Compound; System; Functional; Remark; Shortest nonbonded I···Ti distance between adsorbate I and surface Ti [angstrom]; Largest I-Si bond length change upon adsorption [angstrom]; Largest Si-H bond length change upon adsorption [angstrom]
SiH2I2 on O-terminated TiN(111), with a full O layer occupying the next N layer's sites; coverage 1.08 per nm², intact; r2SCAN+rVV10; an idealized termination; 4.19; 0.003; 0.002